Calculated properties

With rev-vdW-DF2, we obtain for LiMnI4 in P2/m an average volume per atom of 31.3 Å3/atom.